Simulation summary

| compound | space group | theory | remark | result |
|---|---|---|---|---|
| cubic PdCu4Sb | F-43m | MACE-MPA-0 (machine-learned potential) | without LO-TO splitting | ω_max(Γ) 284 1/cm |
| monoclinic ZnC2N2S2 | C2/m | HSE06 | - | conduction-band effective mass 1.08 m0 |
| BaPt2Cu4 | I4/mmm | HSE03 | without LO-TO splitting | ω_max(Γ) 208 1/cm |
| SrSnWO6 | P312 | LDA | - | average ε∞ 4.186; long-wavelength refractive index n∞ averaged over polarisation directions 2.046; refractive index difference ne − no -0.327 |